Simulation summary

r2SCAN+rVV10 gives gamma-molybdenum(IV) telluride a σ_abs/V for a small spherical nanoparticle in water at λ = 400–700 nm of 6.8 μm²/μm³ and a σ_abs/V for a small spherical nanoparticle in water at λ = 700–1350 nm of 3.2 μm²/μm³.

DFT-r2SCAN predicts that TaMo7 (space group Cmmm) has a σ_abs/V for a small spherical nanoparticle in water at λ = 400–700 nm of 9.5 μm²/μm³ and a σ_abs/V for a small spherical nanoparticle in water at λ = 700–1350 nm of 4.0 μm²/μm³.